Simulation summary

r²SCAN molecular dynamics predicts that the recoil ejection of HfF from the surface of amorphous HfO2 with 6.7 OH per 100 Å², then with 5.0 OH per 100 Å² replaced by F (kick along the outward normal to the group HfF as a whole, which has 3 Hf-O and 2 Hf-F bonds to the surface and whose Hf lies 1.91 Å below the highest atom, 1.19 nm² cell at 0 K, one trajectory after a recoil of 17.33 eV, the departing fragment being the kicked atoms with any ligands that hung on them, less any that have broken away) (remark: a learned potential made the glass) has a peak force opposing the fragment's departure of 9.14 eV/Å and a rise of the leaving fragment at the point of greatest force pulling it back of 1.54 Å.